Calculated properties

| formula | case | functional | remark | result |
|---|---|---|---|---|
| surface reaction NbI(ads) → Nb(ads) + I(ads) on Si-terminated NbSi2(10-12) | - | optB88-vdW//rev-vdW-DF2 | the same calculation in rev-vdW-DF2 missed its lab check | forward activation barrier from the adsorbed reactant 0.83 eV |
| CH2NH2(a) → CH2NH(a) + H(a) on the Mo(110) facet | - | optB88-vdW//rev-vdW-DF2 | the same calculation in rev-vdW-DF2 missed its lab check | forward activation barrier from the adsorbed reactant 0.94 eV |
| elementary step RuH(PF3)* + * → RuH* + PF3* on Ru(0001) | - | rev-vdW-DF2 | this method missed its lab check; a bond is so stretched that an adsorbate may be little more than its pieces; a ligand is bound by another atom than usual; the barrier may be far too high, as the path may not begin at the reactant's lowest pose; the path may not begin at the reactant's pose; the saddle is mainly another motion than the bond's breaking | forward activation barrier from the adsorbed reactant 0.50 eV |
| reaction cyclo[CH(SiCl2)CHCHCHCH]* → cyclo[CH(SiCl)CHCHCHCH]* + Cl* on Si-terminated hexagonal MoSi2(10-11) | - | optB88-vdW//rev-vdW-DF2 | the same calculation in rev-vdW-DF2 missed its lab check | forward activation barrier from the adsorbed reactant 0.15 eV |
| the reaction SiHCl2* → SiHCl* + Cl* on Cu(111) | - | r2SCAN+rVV10//rev-vdW-DF2 | the same calculation in rev-vdW-DF2 missed its lab check | forward activation barrier from the adsorbed reactant 0.26 eV |
| reaction Rh(CH3CH(CH2)CH3)(CO)2* → Rh(CH3C(CH2)CH3)(CO)2* + H* on Al/Rh-terminated RhAl(110) | - | rev-vdW-DF2 | this method missed its lab check; the barrier may be too low, as DFT didn't follow the whole path | forward activation barrier from the adsorbed reactant 0.28 eV |
| SiHCl2* dissociation to SiCl2* + H* on Si-terminated IrSi(011) (cell axes ordered b < a < c) | - | optB88-vdW//rev-vdW-DF2 | the same calculation in rev-vdW-DF2 missed its lab check; a lower path, on which other bonds change too, may exist | forward activation barrier from the adsorbed reactant 0.39 eV |
| reaction Ti(N(CH3)2)3(NH3)(Cp)* → Ti(N(CH3)2)3(Cp)* + NH3* on N/Ti-terminated TiN(100) | - | optB88-vdW//rev-vdW-DF2 | the same calculation in rev-vdW-DF2 missed its lab check; only an estimate, as no saddle converged | forward activation barrier from the adsorbed reactant 0.28 eV |
| the reaction SiClI* → SiI* + Cl* on Si-terminated TaSi2(10-12) | - | RPBE//rev-vdW-DF2 | - | forward activation barrier from the adsorbed reactant 0.41 eV |
| SiBrI3_ads → SiI3_ads + Br_ads on silicon-terminated tetragonal WSi2(112) | - | rev-vdW-DF2 | this method missed its lab check; an adsorbate has partly split; the barrier may be far too high, as the path may not begin at the reactant's lowest pose; the saddle is mainly another motion than the bond's breaking; further bonds break past the saddle | forward activation barrier from the adsorbed reactant 0.92 eV |
| Ir(CH2CHCH2)* → Ir* + CH2CHCH2* on the Ir(211) surface | - | rev-vdW-DF2 | this method missed its lab check | forward activation barrier from the adsorbed reactant 1.07 eV |
| Al(C2H5)Cl* → AlCl* + C2H5* on Al-terminated γ-TiAl(110) | - | r2SCAN+rVV10//rev-vdW-DF2 | the same calculation in rev-vdW-DF2 missed its lab check; the slab's lower magnetic state isn't used; the top lies below the separated reactants or products | forward activation barrier from the adsorbed reactant 0.37 eV |
| the reaction CH3CH* → CH3C* + H* on N-terminated ε-TaN(10-11) | - | RPBE//rev-vdW-DF2 | - | forward activation barrier from the adsorbed reactant 0.41 eV |
| I scission step SiIOC(CH3)(CHC(CH3)(O))* → SiOC(CH3)(CHC(CH3)(O))* + I* on the Si termination of CoSi2(111) | - | RPBE//rev-vdW-DF2 | - | forward activation barrier from the adsorbed reactant 0.65 eV |
| CH3CH2C(O)CCHCHCH(a) → CH3CH2C(O)CCHCHC(a) + H(a) on the Co(0001) facet | - | RPBE//rev-vdW-DF2 | - | forward activation barrier from the adsorbed reactant 0.51 eV |
| reaction Zn(C2H5)(hfac)* → Zn(hfac)* + C2H5* on Rh(111) | hfac: hexafluoroacetylacetonate | optB88-vdW//rev-vdW-DF2 | the same calculation in rev-vdW-DF2 missed its lab check | forward activation barrier from the adsorbed reactant 0.14 eV; transition-state energy relative to the gas-phase reactant -2.52 eV |